r2SCAN+rVV10 run on monoclinic La3RhNTe in P21/m finished: Te-site Vzz = 6.87 ×10²¹ V/m², EFG asymmetry (Te) = 0.19
r2SCAN run on CaMnNiP2 in I-4m2 finished: Ca-site Vzz = -0.67 ×10²¹ V/m², EFG asymmetry (Ca) = 0.00, modulus of the calcium nuclear quadrupole coupling e²Qq/h = 0.657 MHz, max. NQR freq. (Ca) = 0.141 MHz, Mn-site Vzz = 0.00 ×10²¹ V/m², Ni-site Vzz = 0.69 ×10²¹ V/m²
r2SCAN run on orthorhombic NiRhGaAl in Pmmm finished: Ga-site Vzz = 1.90 ×10²¹ V/m², EFG asymmetry (Ga) = 0.09, modulus of the gallium nuclear quadrupole coupling e²Qq/h = 7.85 MHz, max. NQR freq. (Ga) = 3.93 MHz, Al-site Vzz = 1.06 ×10²¹ V/m², EFG asymmetry (Al) = 0.78
r2SCAN+U run on tetragonal VO(H2PO4)2 in P4/ncc finished: V-site Vzz = 5.15 ×10²¹ V/m², EFG asymmetry (V) = 0.00, modulus of the vanadium nuclear quadrupole coupling e²Qq/h = 6.47 MHz, max. NQR freq. (V) = 1.39 MHz, H-site Vzz = 3.69 ×10²¹ V/m², EFG asymmetry (H) = 0.08
r2SCAN run on CaAgGa2 in Cmcm finished: Ga-site Vzz = -4.20 ×10²¹ V/m², EFG asymmetry (Ga) = 0.52, modulus of the gallium nuclear quadrupole coupling e²Qq/h = 17.4 MHz, max. NQR freq. (Ga) = 9.06 MHz
r2SCAN+rVV10 run on tetragonal Cs2SeBr4Cl2 in I4/mmm finished: Cs-site Vzz = -0.86 ×10²¹ V/m², EFG asymmetry (Cs) = 0.00, modulus of the cesium nuclear quadrupole coupling e²Qq/h = 0.071 MHz, max. NQR freq. (Cs) = 0.015 MHz, Se-site Vzz = 8.42 ×10²¹ V/m², EFG asymmetry (Se) = 0.00
r2SCAN run on hexagonal GdPdP in P63/mmc finished: Gd-site Vzz = -0.91 ×10²¹ V/m², EFG asymmetry (Gd) = 0.00, modulus of the gadolinium nuclear quadrupole coupling e²Qq/h = 28.0 MHz, max. NQR freq. (Gd) = 14.0 MHz, P-site Vzz = -2.72 ×10²¹ V/m², EFG asymmetry (P) = 0.00
r2SCAN run on tetragonal RuIr3Ga4 in I4/mmm finished: Ru-site Vzz = 0.75 ×10²¹ V/m², EFG asymmetry (Ru) = 0.00, modulus of the ruthenium nuclear quadrupole coupling e²Qq/h = 8.33 MHz, max. NQR freq. (Ru) = 2.50 MHz, Ga-site Vzz = -0.27 ×10²¹ V/m², EFG asymmetry (Ga) = 0.40
r2SCAN+U run on rhombohedral FrFeF6 in R-3m finished: Fr-site Vzz = -1.28 ×10²¹ V/m², EFG asymmetry (Fr) = 0.00, Fe-site Vzz = -0.146 ×10²¹ V/m², EFG asymmetry (Fe) = 0.00, F-site Vzz = 19.7 ×10²¹ V/m², EFG asymmetry (F) = 0.04
r2SCAN run on orthorhombic Ti8CrSb2 in Immm finished: Cr-site Vzz = 4.97 ×10²¹ V/m², EFG asymmetry (Cr) = 0.62, modulus of the chromium nuclear quadrupole coupling e²Qq/h = 18.0 MHz, max. NQR freq. (Cr) = 9.58 MHz, Sb-site Vzz = 4.52 ×10²¹ V/m², EFG asymmetry (Sb) = 0.62
r2SCAN run on Zr3AgO in Pm-3m finished: Zr-site Vzz = -1.52 ×10²¹ V/m², EFG asymmetry (Zr) = 0.00, modulus of the zirconium nuclear quadrupole coupling e²Qq/h = 6.47 MHz, max. NQR freq. (Zr) = 1.94 MHz, Ag-site Vzz = 0.00 ×10²¹ V/m², O-site Vzz = 0.00 ×10²¹ V/m²
r2SCAN run on orthorhombic V6WFe5 in Immm finished: W-site Vzz = 1.96 ×10²¹ V/m², EFG asymmetry (W) = 0.67
r2SCAN run on monoclinic Ag3PoF7 in Cm finished: Po-site Vzz = -6.09 ×10²¹ V/m², EFG asymmetry (Po) = 0.09
r2SCAN run on hcp Hf in P63/mmc finished: Hf-site Vzz = 8.98 ×10²¹ V/m², EFG asymmetry (Hf) = 0.00, modulus of the hafnium nuclear quadrupole coupling e²Qq/h = 732 MHz, max. NQR freq. (Hf) = 157 MHz
r2SCAN run on monoclinic CaLa8S12 in Cc finished: Ca-site Vzz = 2.01 ×10²¹ V/m², EFG asymmetry (Ca) = 0.01, modulus of the calcium nuclear quadrupole coupling e²Qq/h = 1.98 MHz, max. NQR freq. (Ca) = 0.425 MHz
r2SCAN run on orthorhombic Ba3Rh2In2 in Pbcm finished: Rh-site Vzz = 7.04 ×10²¹ V/m², EFG asymmetry (Rh) = 0.81